1. clean Ge(100)-p(2×2) with buckled dimers vs. amorphous SiO2 with 4.1 OH/nm², initial uptake of SiCl4 with no inhibitor, precursor at 10 Pa: transition-state theory on r2SCAN+rVV10 (no better than guessing on published processes) (remark: this method missed its lab check on sticking probabilities; first steps on ideal surfaces, not a film's selectivity; one patch of a glass that a learned potential made; the limits are for a further step that takes 1 s or no time; the reference surface relaxed to a lower form; the slab has a lower form; this approach missed its lab check on selectivity; uptake on bare Ge may be too low) log10 uptake rate ratio (bare Ge/SiO2, 500 °C, upper bound) 3.9, log10 uptake rate ratio (bare Ge/SiO2, 600 °C, upper bound) 3.6